Simulation summary

Sc4GaN5 (space group #166)
functional: GGA-PBEsol
remark: doubtful: the gap is so narrow that the bands may be inverted
hole mass (harmonic mean over directions): 0.630 m_e

HfGeN2 (space group P4/mmm)
functional: GGA-PBE
formation energy: -0.52 eV per atom